First-principles data

amorphous SiO2 with 4.1 OH/nm², reaction Ru(tmm)(CO)3 → Ru(tmm)(CO)2* + CO (Ru(tmm)(CO)3 = tricarbonyl(trimethylenemethane)ruthenium) at a full inhibitor layer of (dimethylamino)dimethyl(octyl)silane (bound by SiMe2(nOct)(NMe2) + H* → SiC10H23* + C2H7N; 2.8 per nm²), cell footprint 1.45 nm², gas pressure set to 10 Pa by transition-state theory on ωB97M-V//r²SCAN+rVV10 (remark: not checked against measurements; from a constrained structure, not a true saddle; one patch of a glass that a learned potential made; the final products' energy is unknown; the slab has a lower form; with estimated vibrations) -> log10(r_net / s⁻¹) per site at 150 °C, competing reactions neglected -38.2, log10(r_net / s⁻¹) per site at 250 °C, competing reactions neglected -31.2, log10(r_net / s⁻¹) per site at 350 °C, competing reactions neglected -26.5
amorphous Ta2O5 with 4.7 OH per nm² after the reaction O-H* + Ru(EtCp)(dmpd) → O-Ru(EtCp)* + Hdmpd, reaction Ru(EtCp)* + H2 → RuH* + EtCpH, 1.27 nm² surface unit cell by optB88-vdW//r²SCAN+rVV10 (remark: not checked against measurements; a bond of the adsorbed molecule is much longer than in the gas; from a constrained structure, not a true saddle; one patch of a glass that a learned potential made; the precursor's own reaction is doubtful; the slab has a lower form) -> ΔE‡ (from the adsorbed state) 0.79 eV